Computed values

According to r2SCAN, AuAl7 (space group Fm-3m) has a single-crystal elastic constant C11 of 170 GPa, a single-crystal elastic constant C12 of 70.5 GPa and a single-crystal elastic constant C44 of 54.9 GPa. At the r2SCAN level, RuNiCaGe₂ (space group I4̄m2) shows a V/N of 17.1 Å³/atom.